Simulation summary

1. amorphous 10:1:1 indium-gallium-zinc oxide, In atom (bonded to 6 O; to 5 O without the defect; 3.16 Å from the defect) at interstitial H (charge -1; as a hydroxyl; nearest metals Ga at 2.7 Å, Zn at 2.7 Å, In at 2.8 Å, In at 3.0 Å and In at 3.2 Å): DFT-r2SCAN (remark: not checked against measurements; a learned potential made the glass; it may ionize in a larger cell; metals trap two of the electrons, and in HSE06 such forms are almost never as stable as charge +1; includes a lasting rearrangement of the glass; without the cell's charged background, about 0.2 eV higher per unit of positive charge; with the core hole its sign may differ) initial-state In 1s binding-energy shift (relative to its element's mean in the defect-free film) -0.34 eV, initial-state In 1s binding-energy shift (relative to the same atom without the defect) -0.08 eV
2. a-InGaO (In:Ga = 2:1), In atom (bonded to 5 O and 1 H; to 6 O without the defect; 1.97 Å from the defect) at an O vacancy holding two H (charge +2; as one H on metal and a hydroxyl; the missing O was bonded to 4 In; nearest metals In at 2.1 Å, In at 2.2 Å, In at 2.5 Å, In at 2.6 Å and Ga at 3.6 Å): DFT-r2SCAN (remark: not checked against measurements; a learned potential made the glass; without the cell's charged background, about 0.2 eV higher per unit of positive charge; with the core hole its sign may differ) initial-state In 1s binding-energy shift (relative to its element's mean in the defect-free film) 0.37 eV, initial-state In 1s binding-energy shift (relative to the same atom without the defect) 0.30 eV